Computed values

Formula  System  Theory  Remark  Result
In-Ga-Zn oxide (amorphous, 1:2:1 metal atomic ratio)  Zn atom (bonded to 4 O; 3.69 Å from the defect) at interstitial H (charge -1; as H on metal; nearest metals Ga at 1.7 Å, In at 2.1 Å, In at 2.4 Å, Zn at 2.8 Å and In at 3.0 Å)  LAK on r²SCAN geometries  such values missed their lab check; a learned potential made the glass; usually not the lowest form at this charge; includes a lasting rearrangement of the glass  QCC C_Q for Zn-67 -21.3 MHz
H2O on amorphous Si2N2O with NH2, OH and NH surface densities of 1.7, 3.4 and 3.4 nm⁻²  non-dissociative adsorption, θ = 0.85 nm⁻²  rev-vdW-DF2//r²SCAN+rVV10  not checked against measurements; one small patch, and a learned potential made the glass; the surface is metastable, as it has a lower form  ΔE_ads (negative means binding) -0.83 eV